Simulation summary

[r2SCAN-L] hexagonal Ti3GeC2 [P6_3/mmc]: lattice constant a = 3.094 Å, lattice constant c = 17.784 Å [experiment: a = 3.07, c = 17.76 Å]